Simulation summary

Sc6BiP2Se3 in C2/m | r2SCAN meta-GGA | theoretical Eg 0.00 eV
Ra2Cu2US5 in C2/m | r2SCAN shifted to the HSE06 gap | refractive index at 589 nm for light polarized at 16° to a 2.53 | n (λ = 589 nm, E at 10° to c) 2.79 | index of refraction along b at a wavelength of 589 nm 3.10
Cs2SrMgI6 in Fm-3m | r2SCAN + spin-orbit coupling | energy separation of the spin-split valence bands 0.00 meV | k-linear spin-splitting coefficient of the valence band 0.00 eV Å | spin-splitting energy ΔE (CB) 0.00 meV | k-linear conduction-band spin-splitting coefficient 0.00 eV Å
RbNaSrBr4 in P2_1/m | HSE06 hybrid DFT | theoretical Eg 5.11 eV
Hf2BiAs in P63/mmc | r2SCAN meta-GGA | worst-axis ρ0λ 52.7 ×10⁻¹⁶ Ω m²
ordered CuGa0.5Al0.5 in Pmmn | r2SCAN meta-GGA | width of the photon-energy range with hyperbolic dispersion 0.00 eV | average imaginary part of the interband relative permittivity (800–2500 nm) 48
CdZn2AsI3 in Pm | r2SCAN+rVV10 | principal EFG component Vzz at the Cd site -13.5 ×10²¹ V/m² | asymmetry parameter of the electric field gradient at Cd 0.40 | principal EFG component Vzz at the As site 3.67 ×10²¹ V/m² | asymmetry parameter of the electric field gradient at As 0.37 | As quadrupolar coupling constant CQ (absolute value) 27.6 MHz | position of the highest-frequency peak in the arsenic NQR spectrum 14.1 MHz
RbLi2Br3 in Immm | r2SCAN+rVV10 | Li quadrupolar coupling constant CQ (absolute value) 0.027 MHz | position of the highest-frequency peak in the lithium NQR spectrum 0.014 MHz
PdZn2In in P6_3/mmc | r2SCAN meta-GGA | C11 154 GPa | C12 127 GPa | C13 46.6 GPa | C33 174 GPa | C44 18.1 GPa
V6AuGa in C2/m | r2SCAN meta-GGA | net μ_spin (SOC) 0.52 μB per formula unit
Rb3CaCu2F9 in C2 | r2SCAN+U | theoretical smallest direct band-gap energy Eg,dir 2.91 eV
NbCoAl in P-62m | r2SCAN meta-GGA | λ_dip (reflectance) 610 nm | reflectance at the dip 57 %
MgFe3P2 in C2/m | r2SCAN meta-GGA | occupation n_3d per Fe atom 6.9 | centroid of the occupied Fe 3d PDOS (EF = 0) -2.61 eV | occupation n_3p per P atom 4.1 | centroid of the occupied P 3p PDOS (EF = 0) -4.98 eV
Y3Au2 in P4/mbm | r2SCAN meta-GGA | worst-axis ρ0λ 26.8 ×10⁻¹⁶ Ω m²
Cs3GaSe3 in C2/m | r2SCAN+rVV10 | energy above the ground-state hull 8 meV per atom | cohesive energy (E_coh) 3.23 eV per atom | mass density 4.40 g/cm3
CaLaY2Se4 in P2/m | r2SCAN+rVV10 (remark: metallic, and in good metals electrons carry most of the heat) | ratio of bulk modulus to shear modulus 1.79 | P-wave velocity VP 4.86 km/s | speed of sound (transverse waves) 2.75 km/s | Debye-averaged speed of sound 3.06 km/s | Debye characteristic temperature 311 K | minimum lattice thermal conductivity 0.67 W/m-K
SrCaYRuO6 in Pc | r2SCAN meta-GGA | net magnetization 0.00 μ_B/atom
Ni2CoSb in P4/mmm | r2SCAN meta-GGA | L* (CIELAB colour) 80 | CIELAB a* (+ red, − green) -4 | color parameter b* 3 | C* (CIELAB color) 5
Mn5Rh6Zn in Immm | r2SCAN meta-GGA | nearest-neighbour Mn–Rh distance 2.61 Å | nearest-neighbour Rh–Zn distance 2.61 Å
Nb4GaC2 in Cmcm | r2SCAN meta-GGA | Nb 4d projected DOS at the Fermi level (states/eV per Nb atom) 0.64 | Ga 4s projected DOS at the Fermi level (states/eV per Ga atom) 0.010 | Ga 4p projected DOS at the Fermi level (states/eV per Ga atom) 0.13 | C 2p projected DOS at the Fermi level (states/eV per C atom) 0.083
K2FeF5 in Pnma | r2SCAN+U | energy above the ground-state hull 0.0 meV per atom | mass density 3.18 g/cm3 [measured: K2FeF5 (orthorhombic, Pn2_1a, Pna21): density 3.16 g/cm³ (measured density)]
MnScInS3 in Pnma | r2SCAN shifted to the HSE06 gap | n (E ∥ a, λ = 589 nm) 3.83 | index of refraction along b at a wavelength of 589 nm 3.79 | real part of the refractive index for E ∥ c at 589 nm 3.17
NiRhO2 in R-3m | r2SCAN+U | nickel site moment 1.42 Bohr magnetons | rhodium site moment -0.79 Bohr magnetons | oxygen site moment -0.11 Bohr magnetons
Ti2Ta6V in C2/m | r2SCAN meta-GGA | N(EF) including spin-orbit coupling 1.35 per eV per atom | spin-orbit-corrected cohesive energy E_coh 6.51 eV per atom
Cs3SrZn2F9 in P-3m1 | r2SCAN meta-GGA | average volume of cesium atoms by Bader partitioning 30.1 Å3 | average volume of strontium atoms by Bader partitioning 16.1 Å3 | average volume of zinc atoms by Bader partitioning 8.9 Å3 | average volume of fluorine atoms by Bader partitioning 14.1 Å3
TaOI2 in C2/m | r2SCAN + spin-orbit coupling | energy separation of the spin-split valence bands 0.00 meV | k-linear spin-splitting coefficient of the valence band 0.00 eV Å | spin-splitting energy ΔE (CB) 0.00 meV | k-linear conduction-band spin-splitting coefficient 0.00 eV Å
Cs2Na2ZnAs2 in R-3m | r2SCAN+rVV10 | energy above the ground-state hull 72 meV per atom | cohesive energy (E_coh) 2.16 eV per atom | mass density 3.49 g/cm3
Ca2ZnIrO6 in C2/m | r2SCAN meta-GGA | hole mass 13° off the ab-plane normal 1.4 mₑ | mh* (∥ b) 1.4 mₑ | hole effective mass at 13 degrees from the crystallographic a direction 2.2 mₑ
α-chromic phosphate | HSE06 hybrid DFT | theoretical smallest direct band-gap energy Eg,dir 4.48 eV
CaY2Si3O10 in P-1 | r2SCAN meta-GGA | nearest-neighbour Si–O distance 1.59 Å | nearest-neighbour Y–O distance 2.21 Å | nearest-neighbour Ca–O distance 2.36 Å
La2AuS4 in P2_1/c | r2SCAN meta-GGA | S 3p-band center vs. VBM (occupied states) -2.46 eV
EuScGe2O7 in C2 | HSE06 hybrid DFT | theoretical Eg 3.46 eV